DFT results

| Crystal | Symmetry | Case | Functional | Remark | Defect formation energy [eV] |
|---|---|---|---|---|---|
| wurtzite ZnSe | P63mc | neutral C interstitial, 36-atom cell, Zn-rich | PBE | - | 5.2 |
| alpha-Bi2SeO5 | Aem2, no. 39 | Va(Bi)^0 (site 2 of 3), supercell size: 32 atoms, reference: pure elements | r²SCAN | doubtful: it includes the strain energy of another functional's geometry | 6.4 |
| tetradymite-type Sb2SeTe2 | - | Va(Te)^0, supercell size: 35 atoms, reference: pure elements | PBE+D3(BJ) | - | 1.7 |
| ScBC | P63/mmc | neutral B vacancy, 24-atom cell, from the pure elements | LDA | doubtful: it includes the strain energy of another functional's geometry | 2.8 |
| ordered Sn0.5Si2Ge1.5C | Cm, no. 8 | Va(Si)^0 (site 3 of 4), supercell size: 30 atoms, reference: pure elements | PBEsol | - | 2.7 |
| In2SeS | R3m | neutral In vacancy (next to 1 In and 3 Se), 28-atom cell, from the pure elements | PET-OMat-S+D3(BJ) (machine-learned potential) | - | 2.0 |
| Sn2Cu3Ag3 | Pm, no. 6 | Va(Ag)^0 (site 2 of 3), supercell size: 32 atoms, reference: pure elements | PET-OMat-S (machine-learned potential) | - | 0.1 |
| ordered InP0.8Sb0.2 | I-4, no. 82 | Sb(i)^0, supercell size: 30 atoms, reference: pure elements | PBEsol | - | 3.2 |
| Zr2Hf2C3 | R3m, no. 160 | Va(C)^0 (site 2 of 3), supercell size: 28 atoms, reference: pure elements | PET-MAD-S 1.6 (machine-learned potential) | - | 2.2 |
| Ga2InAs2Sb | P3m1, no. 156 | Ga(In)^0, supercell size: 24 atoms, reference: pure elements | MACE-MPA-0 (machine-learned potential) | - | -0.1 |
| zinc blende GeC | - | Li(i)^0, 32-atom simulation cell, C-rich chemical potentials | PBEsol | doubtful | 2.1 |
| Hg2SSe | P-4m2 | neutral S vacancy, 32-atom cell, from the pure elements | PET-OMAD-S (machine-learned potential) | - | 1.2 |
| GeSiC2 | R3m | neutral C interstitial, 28-atom cell, from the pure elements | PBEsol | - | 5.8 |
| ordered In0.5GaAl0.5O3 | R3, no. 146 | Al(In)^0, supercell size: 40 atoms, reference: pure elements | PBEsol | - | -3.4 |
| Ge3Si3N8 | R3 | neutral N vacancy (next to 3 Si), 28-atom cell, from the pure elements | PBEsol | doubtful | 5.2 |
| Bi2O2S | P-3m1, no. 164 | Va(Bi)^0, supercell size: 30 atoms, reference: pure elements | PBEsol | - | 4.8 |
| vacancy-ordered double perovskite Rb2PtCl6 | Fm-3m | neutral Pt vacancy, 36-atom cell, from the pure elements | SevenNet-0 (machine-learned potential) | - | 5.1 |
| ordered Hf0.75Zr0.25O2 | I-42m, no. 121 | Va(O)^0 (4-fold site), supercell size: 24 atoms, reference: pure elements | SevenNet-l3i5 (machine-learned potential) | - | 6.3 |
| ordered LiTa0.5Nb0.5O3 | R3, no. 146 | Va(Li)^0 (site 2 of 2), supercell size: 40 atoms, reference: pure elements | SevenNet-0 (machine-learned potential) | - | 4.3 |
| ordered WS1.75Se0.25 | P3m1, no. 156 | Va(S)^0 (site 5 of 7), supercell size: 48 atoms, reference: pure elements | LDA | doubtful: it includes the strain energy of another functional's geometry | 3.6 |
| WZ AlAs | - | Va(As)^0, 36-atom simulation cell, As-rich chemical potentials | MACE-MPA-0 (machine-learned potential) | - | 3.6 |
| Al3Cu2 | P-3m1, no. 164 | Va(Cu)^0, 30-atom simulation cell, Al-rich chemical potentials | PBE | - | 0.2 |
| Lu2Y2La2O9 | P3m1, no. 156 | Va(O)^0 (next to 3 La, 3 Lu and 6 O), supercell size: 45 atoms, reference: pure elements | SevenNet-l3i5 (machine-learned potential) | - | 6.6 |
| Sn4Ge2HfSiO16 | Fmmm, no. 69 | Va(Sn)^0 (site 1 of 2), supercell size: 24 atoms, reference: pure elements | PBEsol | doubtful: it includes the strain energy of another functional's geometry | 10.6 |